RbMgCrI6 in P312 was studied in LDA, where its calculated band gap equals 1.15 eV. Within HSE06, B1 YN (-1.5% biaxial strain in the (111) plane, other dimensions held) is found to have a calculated band gap of 1.00 eV. Experimentally, unstrained YN (Fm-3m) has a band gap of 1.5 eV. Within PBEsol, FeCo2PtN in P4/mmm (at 9 GPa) is found to have a calculated band gap of 0.00 eV. Ga4In3P5As2 in R3m (+3% biaxial strain in the (0001) plane) was studied in HSE06, where its calculated band gap equals 0.86 eV.